Computed values

At the rev-vdW-DF2 level, the reaction Mo(CH2CHCH2)Cp(CO)2* → Mo(CH2CCH2)Cp(CO)2* + H* on Mo(321) precovered with 10.8 H per nm² (1.67 nm² cell) (remark: this method missed its lab check on clean surfaces' barriers; the barrier may be too low, as DFT didn't follow the whole path) shows an ETS − E(gas-phase reactant) of -2.86 eV.
At the r²SCAN+rVV10//rev-vdW-DF2 level, the elementary step HCOOH* → CHOH* + O* on Rh(111) precovered with 1.9 cyclopentadienyl groups per nm² (1.57 nm² surface supercell) (remark: the same calculation in rev-vdW-DF2 missed its lab check on clean surfaces' barriers; any barrier to entering the layer is left out; the slab's lower magnetic state isn't used) shows an ETS − E(gas-phase reactant) of 0.06 eV.